First-principles data

monoclinic LiCdCoF6 [C2/c, #15] by r²SCAN+U shifted to the HSE06 gap -> refractive index at long wavelengths 1.57, electronic permittivity 2.47, refractive index at 589 nm 1.59, birefringence at long wavelengths 0.031, birefringence at 589 nm 0.036, Abbe number 32